A Ga atom (bonded to 4 O at 1.79 to 1.89 Å) in amorphous phase of InGaZnO₄ (3 K/ps quench) (no defects, quench #5) was studied in HSE06 on r2SCAN geometries (remark: such values missed their lab check; a learned potential made the glass), where its nuclear quadrupole coupling constant C_Q of ⁷¹Ga equals -21.2 MHz.